According to r²SCAN, CuAgCdGeSe<sub>2</sub>Te<sub>2</sub> [P1, triclinic] (under uniaxial strain of +2% in the [010] direction, other dimensions fixed) (remark: doubtful: the gap is so narrow that the bands may be crossed or inverted) has a theoretical E<sub>gap</sub> of 0.1 eV.
According to optB86b-vdW, CdSn<sub>4</sub>Se<sub>5</sub> [I4/m, tetragonal] (P = 1.5 GPa) has a theoretical E<sub>gap</sub> of 0.0 eV.
According to HSE06+D3(BJ), SnHfTe4 [P-3m1, #164] (under 4 GPa pressure) has a theoretical E<sub>gap</sub> of 0.0 eV.
According to HSE06, rutile MoO2 [P42/mnm] (-0.75% biaxial strain in the (110) plane) has a theoretical E<sub>gap</sub> of 0.0 eV.
At the mTASK level, C<sub>10</sub>H<sub>6</sub>F<sub>6</sub>N<sub>2</sub>O<sub>2</sub> [P-1, triclinic] shows a theoretical E<sub>gap</sub> of 4.1 eV.
At the HSEsol level, CdBe<sub>3</sub>S<sub>3</sub>Te [R3m, rhombohedral] shows a theoretical E<sub>gap</sub> of 2.1 eV.
According to HSE06, C<sub>2</sub>H<sub>8</sub>ZnN<sub>2</sub>O<sub>4</sub>Te<sub>2</sub> [P2<sub>1</sub>/c, monoclinic] (P = 8 GPa) has a theoretical E<sub>gap</sub> of 2.9 eV.
According to optB88-vdW, Cs<sub>2</sub>CrBr<sub>6</sub> [Fm-3m, cubic] ([110] axis strained uniaxially by +3%) has a theoretical E<sub>gap</sub> of 0.0 eV.
According to HSE06, Pb5CdSn2Te8 [Cm] has a theoretical E<sub>gap</sub> of 0.8 eV.
According to HSEsol, Nb<sub>5</sub>Cu<sub>2</sub> [I4/mmm, tetragonal] has a theoretical E<sub>gap</sub> of 0.0 eV.
According to HSE06, K<sub>3</sub>Rb<sub>2</sub>AuO<sub>2</sub>Te [P-4m2, tetragonal] has a theoretical E<sub>gap</sub> of 2.4 eV.
At the HSE06 level, TiMo2TaSi4 [Pmm2] shows a theoretical E<sub>gap</sub> of 0.0 eV.
According to LDA, BaCaSnBiO<sub>6</sub> [F-43m, cubic] has a theoretical E<sub>gap</sub> of 0.0 eV.
At the HSE06+D3 level, C<sub>8</sub>H<sub>20</sub>AuF<sub>6</sub>N<sub>4</sub>P [C2/m, monoclinic] (P = 2 GPa) shows a theoretical E<sub>gap</sub> of 4.7 eV.
At the r2SCAN+rVV10 level, ZrV<sub>2</sub>C<sub>2</sub> [Immm, orthorhombic] shows a theoretical E<sub>gap</sub> of 0.0 eV.
According to M08-SO, H<sub>4</sub>NiO<sub>2</sub>Br<sub>2</sub> [C2/m, monoclinic] has a theoretical E<sub>gap</sub> of 7.0 eV.